First-principles data

Calculations on the Zr-Ti-Pt compound ZrTiPt (space group Imma) with DFT-r2SCAN yield a ρλ figure of merit along the worst transport axis of 21.5 ×10⁻¹⁶ Ω m².

With DFT-r2SCAN, we obtain for In$_3$AgCu$_2$Y$_2$Ca (space group Amm2) a ρλ figure of merit along the worst transport axis of 27.3 ×10⁻¹⁶ Ω m².

Calculations on the Ti-Ta-Pt compound Ti$_2$TaPt$_5$ (space group Ibam) with DFT-r2SCAN yield a ρλ figure of merit along the worst transport axis of 38.0 ×10⁻¹⁶ Ω m².

With DFT-r2SCAN, we obtain for ReRh2Pt2 (space group I4/mmm) a ρλ figure of merit along the worst transport axis of 15.7 ×10⁻¹⁶ Ω m².

With DFT-r2SCAN, we obtain for CaRh3Sb2 (space group C2/m) a ρλ figure of merit along the worst transport axis of 89.2 ×10⁻¹⁶ Ω m².

With DFT-r2SCAN, we obtain for ZrHfAs$_2$S$_2$ (space group Imm2) a ρλ figure of merit along the worst transport axis of 206 ×10⁻¹⁶ Ω m².

Calculations on Nb12PdGa3 (space group Pmmm) with DFT-r2SCAN yield a ρλ figure of merit along the worst transport axis of 18.1 ×10⁻¹⁶ Ω m².

Calculations on Ti3Au2Zn4 (space group C2/m) with DFT-r2SCAN yield a ρλ figure of merit along the worst transport axis of 37.8 ×10⁻¹⁶ Ω m².